{"formula": "Cu3HgTi24Se48I", "sg": "Pm", "xc": "r2SCAN+rVV10", "magnetic moment [μB per atom]": 0.00}
{"formula": "ZrMn3SnB", "sg": "P6/mmm", "xc": "DFT (r2SCAN)", "remark": "the magnetic order is undecided", "magnetic moment [μB per atom]": 0.00}
{"formula": "VMoC2", "sg": "P6_3/mmc", "xc": "DFT (r2SCAN)", "magnetic moment [μB per atom]": 0.00}
{"formula": "Ta3Au4N2", "sg": "P6_3/mmc", "xc": "DFT (r2SCAN)", "magnetic moment [μB per atom]": 0.00}
{"formula": "Ti4WMoBi2", "sg": "P4/mmm", "xc": "DFT (r2SCAN)", "magnetic moment [μB per atom]": 0.00}
{"formula": "Li4Ba2Cu11", "sg": "P-3m1", "xc": "r2SCAN+rVV10", "magnetic moment [μB per atom]": 0.00}
{"formula": "Cu16Cd7PdSi8Te8S24", "sg": "Cm", "xc": "hybrid DFT (HSE06)", "magnetic moment [μB per atom]": 0.00}
{"formula": "Ti3Hg4B4", "sg": "P-3m1", "xc": "r2SCAN+rVV10", "magnetic moment [μB per atom]": 0.00}
{"formula": "W4PtC3", "sg": "P-6m2", "xc": "DFT (r2SCAN)", "magnetic moment [μB per atom]": 0.00}
{"formula": "MgTi2O4", "sg": "Cmcm", "xc": "DFT (PBEsol)", "magnetic moment [μB per atom]": 0.00}
{"formula": "TiInB", "sg": "P-6m2", "xc": "DFT (PBEsol)", "magnetic moment [μB per atom]": 0.00}
{"formula": "Zr3GeN", "sg": "Cmcm", "xc": "DFT (r2SCAN)", "magnetic moment [μB per atom]": 0.00}